Simulation summary

With DFT-HSE06, we obtain for TaCu (space group Pm-3m) an enthalpy of formation of 0.2 eV atom⁻¹.
Calculations on CrPd3Rh5 (space group Imm2) with SevenNet-l3i5 (machine-learned potential) yield an enthalpy of formation of 0.0 eV atom⁻¹.
Calculations on BaAg2SiO3Se (space group Cmm2) with MACE-MPA-0+D3(BJ) (machine-learned potential) (remark: doubtful: it relaxed to a cell whose proportions differ from the given one's by over 8%) yield an enthalpy of formation of -1.6 eV atom⁻¹.
With SevenNet-l3i5 (machine-learned potential), we obtain for ZnAl2SnO6 (space group R3) (R3 order with 77% unlike pairs) an enthalpy of formation of -2.2 eV atom⁻¹.
Measurements on Mo2N (phase not stated) find a formation enthalpy of -19.5 kcal/mol (298 K). With r²SCAN+rVV10, we obtain for Mo2N (space group P-31m) an enthalpy of formation of -0.4 eV atom⁻¹.
With DFT-HSE06, we obtain for SrIn2O4 (space group Ama2) an enthalpy of formation of -1.9 eV atom⁻¹.
Calculations on ZnMg5Se4Te2 (space group P3m1) with DFT-r2SCAN yield an enthalpy of formation of -1.2 eV atom⁻¹.
With DFT-r2SCAN, we obtain for Zr4IrZn3 (space group Pmmm) (remark: doubtful: it relaxed to a cell whose proportions differ from the given one's by over 8%) an enthalpy of formation of -0.5 eV atom⁻¹.
Calculations on SrPt2Zn3 (space group C2/m) with PET-OMat-S (machine-learned potential) yield an enthalpy of formation of -0.6 eV atom⁻¹.
With MACE-MPA-0 (machine-learned potential), we obtain for MoMnCoZn (space group F-43m) an enthalpy of formation of 0.1 eV atom⁻¹.
With mBEEF, we obtain for Mg2ZnCdO4 (space group C2/m) an enthalpy of formation of -2.1 eV atom⁻¹.
With DFT-r2SCAN, we obtain for Ti2SiC MAX phase an enthalpy of formation of -0.9 eV atom⁻¹.